Simulation summary

Sc6 Ta1 Zr1 in Pmm2, no. 25
functional: MACE-MPA-0 (machine-learned potential)
softest optical mode frequency at q = 0 (negative if unstable): 79.68 cm⁻¹

Bi1 Ge1 Li1 S3 in P3m1, no. 156
functional: MACE-MPA-0 (machine-learned potential)
softest optical mode frequency at q = 0 (negative if unstable): 59.31 cm⁻¹